At the r²SCAN + Landauer transport level, the Σ37 (610)[001] symmetric tilt grain boundary in bcc W (remark: this method missed its lab check; may not be converged) shows an area-specific resistance of 0.723 fΩ m², a mean electron reflectivity of 38.9 % and a Landauer conductance divided by cross-sectional area of 0.5386 ×10¹⁵ S/m².
At the rev-vdW-DF2 level, an ordered monolayer of the phosphonic acid C12H24F3O3P (R-PO(OH)2 → RPO3H* + H*, R = 12,12,12-trifluorododecyl, H* on a surface anion) on pristine α-Al2O3(0001) (3.41 molecules per nm², 2 per cell) (remark: not checked against measurements; protons moved, so the layer isn't quite the equation's product; includes a rearrangement of the surface) shows an energy change per molecule on reaction of the gas with the uncoated surface (negative if energy is released) of -4.58 eV and an area-normalized reaction energy with respect to the uncoated substrate and the vapor (negative values favorable) of -15.6 eV/nm².
According to PBEsol + defect scattering theory, a substitutional aluminum impurity (Al_Rh) in cubic Rh (rhodium metal) (Fm-3m) has a residual resistivity per atomic percent in the dilute limit of 3.17 μΩ cm per at.%.
According to r²SCAN+rVV10, the reaction N(g) → N(surface) on RuAl(110) surface carrying 16.0 adsorbed nitrogen atoms per nm², with no adsorbates beforehand (1.00 nm² cell) (remark: this method missed its lab check; a rebuilt layer, which a real surface needn't reach; r2SCAN+rVV10's magnetism here may be an artefact) has an average reaction energy from zero to this coverage of -5.33 eV.
According to RPBE//rev-vdW-DF2, the dissociation of adsorbed Hacac into adsorbed acac and H on Ru(10-15) (Hacac: acetylacetone (enol), acac: acetylacetonate) (remark: not checked against measurements) has a Δ_rE for separately adsorbed species of -0.66 eV.
According to r2SCAN meta-GGA, a copper-for-nitrogen substitution (Cu_N) in hexagonal NbN (niobium nitride) (P-6m2) (remark: not checked against measurements) has a solution energy of Cu relative to bulk Cu and N2 of 8.42 eV.
According to CCSD(T)//ωB97X-D3(BJ), the gas-phase dissociative ionization e⁻ + Et2S → CH3CHSCH2CH3⁺ + H + 2 e⁻ (parent molecule: diethyl sulfide) (remark: not checked against measurements) has a thermodynamic threshold (T = 0 K) of 10.25 eV.
According to r²SCAN+rVV10//rev-vdW-DF2, an adlayer of MoCp on Si-terminated hexagonal MoSi2(10-11) (1.78 nm² cell) (remark: not checked against measurements; lies above a mixture of thinner and denser layers in rev-vdW-DF2) has an E_form per adsorbate (mean, 2.8 nm⁻², reference states Mo(s), CH4(g), H2(g)) of 5.00 eV.
According to ωB97M(2)//PBE0-D3(BJ), the gas-phase reaction GeMe3(StBu) → GeMe3(SH) + Me2C=CH2 (remark: not checked against measurements) has an enthalpy of activation at 298 K (one step) of 246.8 kJ/mol.
According to r²SCAN+rVV10, perovskite SrTiO3 with 1 Ba for Sr in 4 formula units ((001) film clamped to the lattice of SrRuO3, space group Pm) (remark: not checked against measurements; for one orientation of the dopants) has an E(strained) − E(stress-free) of 1.2 meV per formula unit, an average in-plane stress σ_avg (> 0 for tension) of -0.7 GPa and a biaxial epitaxial strain η (negative = compressive, positive = tensile) of -0.37 %.
According to r²SCAN+rVV10, the reaction O-H* + PH3 → O-PH2* + H2 on non-crystalline HfO2 with 6.7 surface OH groups per square nanometer (1.19 nm² cell) (remark: this method missed its lab check on barriers; a lower path may exist; one patch of a glass that a learned potential made) has an activation energy from the adsorbed state of 2.45 eV and an apparent activation energy relative to the separated reactants of 1.86 eV.
According to ωB97M-V/SMD//B3LYP-D4 with 12 explicit outer waters and a learned potential's vibrations, the aqueous conversion of [HfF3(OH)2(H2O)]⁻ (octahedral, singlet) to [HfF3(OH)2(H2O)2]⁻ (pentagonal bipyramidal, singlet) (balanced by liquid water) (remark: not checked against measurements; unsure by about 10 kJ/mol) has a standard Gibbs energy change (ΔG°, 25 °C) of 26.0 kJ/mol.